r2SCAN+rVV10//rev-vdW-DF2 gives the reaction Ru(Me-amd)2(CO)2* → Ru(Me-amd)(CO)2* + Me-amd* on Ru(0001) (Me-amd: N,N'-dimethylacetamidinate) (remark: this method puts whole depositions too far uphill) a reaction energy (each species adsorbed separately) of -1.83 eV.

ωB97M-V//r2SCAN+rVV10 with a CCSD(T) cluster correction predicts that the reaction O-H* + B2H6 → O-BH2* + BH3* + H2 (with further changes of bonds) on model SiOCH: methylated a-SiO₂, 2.8 Si-CH₃ nm⁻², 1.4 OH nm⁻² (A = 1.45 nm² per cell) (remark: not checked against measurements; one patch of a glass that a learned potential made; other bonds change too; the slab may have a lower form) has a reaction energy (from the separated reactants to the adsorbed products) of 0.05 eV, a reaction energy (from the separated reactants to the separated products) of 0.21 eV and a desorption energy of the gaseous product of 0.16 eV.

RPBE//rev-vdW-DF2 gives cyclo[CH(SiI₃)CHCHCHCH]* → Cp* + SiI₃* on Ni-terminated δ-Ni₂Si(100) (* = adsorbed, axes b < a < c) (remark: not checked against measurements) a reaction energy (each species adsorbed separately) of -1.44 eV.

RPBE//r2SCAN+rVV10 predicts that the etch step (*Si)SiF3 → *SiF + SiF2(g) (SiF2 leaving) on Si(111) with a full layer of H, one on each top Si atom (surface area of 1.15 nm² per cell) (remark: not checked against measurements) has a reaction energy (to the adsorbed products, before desorption) of 1.70 eV.

RPBE//r2SCAN+rVV10 predicts that the reaction MoO2Cl2 → MoO2Cl* + Cl* (dissociative adsorption) on clean (111) surface of Rh (A = 0.99 nm² per surface cell) (remark: not checked against measurements; its electronic state is in doubt; r2SCAN+rVV10's magnetism here may be an artefact) has a reaction energy (from the separated reactants to the product) of -0.80 eV and a reaction energy (from the separated reactants to the product, at the best site found) of -0.95 eV.

RPBE//rev-vdW-DF2 gives breakdown of Al(CH₃)₂Cl already adsorbed on Al/Sc-terminated Al₃Sc(111) into Al(CH₃)Cl* and CH₃* (remark: this method puts whole depositions too far uphill) a reaction energy (each species adsorbed separately) of -0.05 eV.

rev-vdW-DF2//r2SCAN+rVV10 predicts that the reaction MoO2Cl2 → MoO2Cl* + Cl* at a full inhibitor layer of 1,3-dimethylimidazol-2-ylidene (bound by IMe → C5H7N2* + ½ H2; 2.6 per nm²) on bare molybdenum(110) (A = 1.54 nm² per cell) (remark: not checked against measurements; the inhibitors move aside, over an unknown barrier) has a reaction energy (from the separated reactants to the adsorbed products) of -3.13 eV.

RPBE//rev-vdW-DF2 gives the reaction SiH4* → SiH3* + H* on Ni/Si-terminated NiSi(111) precovered with 1.9 acac per nm² (1.54 nm² cell, acac: acetylacetonate) (remark: not checked against measurements) a reaction energy (each species adsorbed separately) of -0.96 eV.